First-principles data

With PET-OMat-S (machine-learned potential), we obtain for Al5GaB2N8 (P3m1, No. 156) a lowest optical phonon frequency at Γ (imaginary shown as negative) of 81.24 cm-1. Calculations on SnSrBaO4 (Cmcm, No. 63) with rigid-ion Morse (force field) yield a lowest optical phonon frequency at Γ (imaginary shown as negative) of 79.55 cm-1. With GFN1-xTB (tight binding), we obtain for Pb2Te3 (C2/c, No. 15) (remark: doubtful: it relaxed to a cell whose proportions differ from the given one's by over 8%) a lowest optical phonon frequency at Γ (imaginary shown as negative) of 17.66 cm-1. With PBEsol, we obtain for LiRu5Hf4 (P4/mmm, No. 123) a lowest optical phonon frequency at Γ (imaginary shown as negative) of 38.92 cm-1. With LDA, we obtain for IrNbPb2O6 (Fm-3m, No. 225) a lowest optical phonon frequency at Γ (imaginary shown as negative) of -141.7 cm-1. Calculations on Lu2InSi2 (Immm) with PBEsol yield a lowest optical phonon frequency at Γ (imaginary shown as negative) of 81.57 cm-1. With PET-OMat-S (machine-learned potential), we obtain for InAl4NAs4 (R3m) a lowest optical phonon frequency at Γ (imaginary shown as negative) of 23.80 cm-1. Calculations on double perovskite AgCs2AsCl6 with PBEsol yield a lowest optical phonon frequency at Γ (imaginary shown as negative) of 47.48 cm-1, a mean high-frequency relative permittivity of 5.332, a n_∞ (orientational average) of 2.309 and a birefringence (n_e − n_o) of 0.000. Calculations on CuLaF6 (R-3, No. 148) with SevenNet-l3i5 (machine-learned potential) (remark: doubtful: it relaxed to a cell whose proportions differ from the given one's by over 8%) yield a lowest optical phonon frequency at Γ (imaginary shown as negative) of 58.73 cm-1. Calculations on TlBa2PCl2 (P-6m2, No. 187) with rev-vdW-DF2 yield a lowest optical phonon frequency at Γ (imaginary shown as negative) of 23.88 cm-1. With MACE-MPA-0 (machine-learned potential), we obtain for Co2ZrP2 (I4/mmm, No. 139) a lowest optical phonon frequency at Γ (imaginary shown as negative) of 112.2 cm-1. Calculations on Ca2MgSbBi (Cmc21, No. 36) with MACE-MPA-0 (machine-learned potential) yield a lowest optical phonon frequency at Γ (imaginary shown as negative) of 45.50 cm-1. With HSE06, we obtain for Cd5Hg2S7 (I-4m2, No. 119) a lowest optical phonon frequency at Γ (imaginary shown as negative) of 27.21 cm-1. Calculations on Pd2Cu7La3 (R-3m, No. 166) with PET-OMat-S (machine-learned potential) yield a lowest optical phonon frequency at Γ (imaginary shown as negative) of 49.30 cm-1. With MACE-MPA-0 (machine-learned potential), we obtain for GdMoO4 (I41/amd) a lowest optical phonon frequency at Γ (imaginary shown as negative) of 52.19 cm-1. With vdW-DF3-opt2, we obtain for AlB2 (aluminium diboride) (P6/mmm, No. 191) a lowest optical phonon frequency at Γ (imaginary shown as negative) of 281.7 cm-1.